With r²SCAN, we obtain for charge-compensated Y/Ge co-doped polar orthorhombic ZrO2 (Pca2_1) with Y on 6.25% and Ge on 3.12% of cation sites and vacancies on 1.56% of O sites (stress-free boundary conditions, one quasirandom Zr29Y2GeO63 simulation cell, whole-cell polarization switching that swaps polar and spacer layers) (remark: not checked against measurements) a polarization reversal barrier of 28.9 meV per formula unit, an energy of the polarization-reversed state with respect to the starting state, for a fixed dopant arrangement of 22.2 meV per formula unit and a Ps = ΔP/2 along the c axis of 43.4 μC cm⁻².
With optB88-vdW//rev-vdW-DF2, we obtain for the reaction CCHCHCHCHC* → CCHCHCHCC* + H* on Si-terminated TiSi(210) (axes b < c < a) (remark: not checked against measurements) a ΔE_rxn (species adsorbed separately) of 0.51 eV.